Simulation summary

## PdIn (Pm3̄m), under uniaxial strain of -0.8% in the [110] direction
SevenNet-l3i5 (machine-learned potential) results
lowest optical phonon frequency at Γ (imaginary shown as negative): 123.0 cm-1